sanguite (KCuCl3) (space group P21/c) | r2SCAN+U+rVV10 | closest Cu–Cl contact distance 2.23 angstrom | closest K–Cl contact distance 3.12 angstrom
hexagonal La₆PtGa₂ (space group P6̄2m) | r²SCAN | absorption cross section per unit volume of a small sphere in water from 400 to 700 nm 20 μm²/μm³ | absorption cross section per unit volume of a small sphere in water from 700 to 1350 nm 4.3 μm²/μm³
AgMgRhCl6 (space group P-31c) | r²SCAN | average QTAIM atomic volume of Ag 19.5 Å3 | average QTAIM atomic volume of Mg 5.5 Å3 | average QTAIM atomic volume of Rh 13.3 Å3 | average QTAIM atomic volume of Cl 26.8 Å3
orthorhombic V₂WAl (space group Ama2) | r²SCAN | mean atomic volume 14 Å³ per atom
Th2AlSi2 (space group Immm) | r²SCAN | N(E_F) with SOC 0.49 per eV per atom
Nb4Mo3Ru (space group Pmmm) | r²SCAN | heat of formation -0.2 eV per atom
Bi(TeO3)I (space group P21/c) | r2SCAN shifted to the HSE06 gap + SOC | static index of refraction (electronic only) 2.40 | high-frequency dielectric constant 5.78 | real refractive index (589 nm) 2.58 | long-wavelength birefringence 0.266 | birefringence (λ = 589 nm) 0.345 | Abbe value 9.1
Sr3MnSnO7 (space group I4mm) | r2SCAN+U | ab-plane effective electron mass 0.28 mₑ
orthorhombic Fe₂Co₃Pt₃ (space group Pmmm) | r²SCAN | N(E_F) 0.47 per eV per atom
Hf2ZrIr (space group P4/mmm) | r²SCAN | heat of formation -0.5 eV per atom
monoclinic Ba₂Pd₆AuGe (space group C2/m) | r²SCAN | absorption cross section per unit volume of a small sphere in water from 400 to 700 nm 17 μm²/μm³ | absorption cross section per unit volume of a small sphere in water from 700 to 1350 nm 5.4 μm²/μm³
orthorhombic CaPd₆Sn₆ (space group Immm) | r²SCAN | ρ × λ (worst axis) 35.3 ×10⁻¹⁶ Ω m²
VRu2Zn (space group Cmcm) | r²SCAN | interband imaginary permittivity ε″ at 0.5 eV 47 | interband imaginary permittivity ε″ at 0.75 eV 39 | interband imaginary permittivity ε″ at 1 eV 33 | interband imaginary permittivity ε″ at 1.25 eV 36 | interband imaginary permittivity ε″ at 1.5 eV 53 | interband imaginary permittivity ε″ at 2 eV 47
trigonal Cs₃TlTe₂O₈ (space group P3̄m1) | HSE | calculated band gap 3.9 eV
tetragonal La₂PdCu₃Sb₄ (space group P4̄m2) | r²SCAN | L* (CIELAB colour) 79 | CIELAB a* -1 | colour coordinate b* 2 | C* value in CIELAB color space 2
tetragonal Fr₂PdI₂Cl₄ (space group I4/mmm) | r2SCAN+rVV10 | average QTAIM atomic volume of Fr 41.0 Å3 | average QTAIM atomic volume of Pd 15.5 Å3 | average QTAIM atomic volume of I 40.6 Å3 | average QTAIM atomic volume of Cl 29.3 Å3